Compound & Space group & System & Theory & Remark & Result & experiment \\
\hline
Cd$_7$S$_2$Te$_5$ & R3m & - & DFT (r2SCAN) & - & softest optical mode frequency at q = 0 (negative if unstable) 17.26 cm⁻¹; average lattice thermal conductivity at 300 K 3.237 W/(m·K); κ$_{lat}$ ⊥ c at 300 K 3.338 W/(m·K); κ$_L$ along the c axis at 300 K 3.034 W/(m·K); mean phonon thermal conductivity κ$_{ph}$ at 300 K, excluding phonon-isotope scattering 3.273 W/(m·K) & - \\
α-quartz germanium dioxide & - & uniaxial [1$\bar{1}$00] strain of +1.6% & HSE12s & - & theoretical smallest valence-to-conduction band gap at the same k-point 5.929 eV & unstrained GeO2 (hexagonal, quartz type, P3121): band gap = 6.6 eV \\
AsGe$_2$PRu$_4$Sr$_2$ & Amm2 & -1% biaxial strain parallel to (100) & MGGAC & - & density of states within about 0.2 eV of the Fermi energy 0.431 states/eV per atom & - \\
Ca$_2$GeSe$_4$Sn & P2/m & -2.25% biaxial strain parallel to (001) & DFT-PBEsol & doubtful & static dielectric constant κ 42 & - \\
Ba$_2$GeSe$_6$Si & C2 & - & DFT (LDA) & - & theoretical electronic band gap 1.0 eV & - \\
SiP & P-3m1 & -1% biaxial strain in the (0001) plane & r²SCAN+D3(BJ) & - & energy relative to the unstrained structure 2.782 meV/atom; ⟨σ$_∥$⟩ (tension positive) -2.179 GPa & - \\
LaScPt2Zn & I-4m2 & +3% biaxial strain in the (001) plane & PET-OMAD-S (machine-learned potential) & - & softest optical mode frequency at q = 0 (negative if unstable) 51.29 cm⁻¹ & - \\
Ga$_2$Rh$_2$Y & Fmmm & - & DFT (LDA) & - & density of states within about 0.4 eV of the Fermi energy 0.481 states/eV per atom & - \\
AuCHf$_2$ & R3m & - & optPBE-vdW & - & theoretical electronic band gap 0.0 eV & - \\
AgCl$_6$InLi$_2$ & R3 & - & MACE-MPA-0 (machine-learned potential) & - & softest optical mode frequency at q = 0 (negative if unstable) 27.43 cm⁻¹ & - \\
aluminum niobate (AlNbO$_4$) & Pnc2 & - & DFT-PBEsol & - & bulk elastic modulus 200 GPa & - \\
AgPd$_4$Pt$_4$ & I4/mmm & - & SevenNet-l3i5 (machine-learned potential) & - & bulk elastic modulus 197 GPa & - \\